First-principles data

r²SCAN+rVV10 predicts that a surface Hf atom (bonded to 5 O, and to F of the adsorbate; 1.2 Å below the adsorbate-free surface's top heavy atom) beside reacted XeF2 (split into Xe (with no bond to the surface) and 2 × F (on Hf)) on hydroxyl-covered monoclinic HfO2(001) with a bridging OH density of 7.6 × 10¹⁴ cm⁻² (coverage 0.95 per nm²) (remark: other products may be lower) has a shortest bond length Hf-O of 2.03 Å, a longest bond length Hf-O of 2.17 Å and a bond length Hf-F (to the adsorbate) of 1.99 Å.